crystal	system	functional	remark	result
low-density amorphous structure of InGaZnO4 at 5.24 grams per cubic centimetre	O atom (bonded to 1 In, 1 Ga and 1 Zn at 1.77 to 2.11 Å), pristine, quenched model 7	HSE06 on r2SCAN geometries	such values missed their lab check; a learned potential made the glass	quadrupole coupling C_Q of ¹⁷O 5.22 MHz
amorphous In-Ga-O with In:Ga = 1:2	O atom (bonded to 1 In and 2 Ga; 2.94 Å from the defect) at an O vacancy (charge +2; the missing O was bonded to 2 In and 2 Ga; nearest metals In at 2.1 Å, Ga at 2.4 Å, Ga at 2.5 Å, In at 2.5 Å and Ga at 3.6 Å)	r2SCAN	such values missed their lab check; a learned potential made the glass	quadrupole coupling C_Q of ¹⁷O 5.40 MHz; field-gradient asymmetry η 0.67
amorphous In-Ga-Zn oxide (In:Ga:Zn = 1:3:2)	O atom (neighbours Zn at 1.98 Å (which has 4 O), Ga at 2.04 Å (5 O), In at 2.20 Å (5 O), Zn at 2.20 Å (5 O); 2.57 Å from the defect) at interstitial H (charge -1; as H on metal; nearest metals Zn at 1.8 Å, In at 1.8 Å, Ga at 2.6 Å, Zn at 2.9 Å and Zn at 3.0 Å)	LAK on r2SCAN geometries	such values missed their lab check; a learned potential made the glass; usually not the lowest form at this charge	quadrupole coupling C_Q of ¹⁷O -2.03 MHz; field-gradient asymmetry η 0.78
amorphous oxide with a metal composition of In:Ga:Zn = 3:1:2	O atom (bonded to 2 In and 1 Ga; 3.03 Å from the defect) at an O vacancy holding one H (charge +1; as H on metal; the missing O was bonded to 2 In and 1 Ga; nearest metals Ga at 1.8 Å, In at 2.2 Å, In at 2.4 Å, Ga at 3.4 Å and Zn at 3.5 Å)	r2SCAN	such values missed their lab check; a learned potential made the glass	quadrupole coupling C_Q of ¹⁷O 5.07 MHz; field-gradient asymmetry η 0.39